{"formula": "LaScPd2", "sg": "P4/mmm", "case": "neutral La vacancy, 32-atom cell", "xc": "r2SCAN", "density of electronic states g(E) within roughly 0.4 eV on either side of the Fermi level [states/eV per atom]": 0.701}